Calculated properties

* clean Pd(111) surface, surface Pd atom (bonded to 9 Pd, and to In of the adsorbate; level with the adsorbate-free surface's top heavy atom; one of 3 alike) beside reacted InMe3 (split into CH3In (on Pd) and 2 × CH3 (on Pd)), coverage 0.95 × 10¹⁴ cm⁻²: r²SCAN ΔSCF on r²SCAN+rVV10 geometries (remark: its lab check passed, but had no case like this; other products may be lower) Pd 3d5/2 core-level binding energy (CLBE, Fermi-level reference, aligned to one measured peak) 335.29 eV, Pd 3d5/2 BE shift from the substrate signal 0.21 eV, Pd 3d5/2 initial-state shift vs. the substrate line -0.16 eV, relaxation contribution to the Pd 3d5/2 chemical shift with respect to the substrate peak 0.37 eV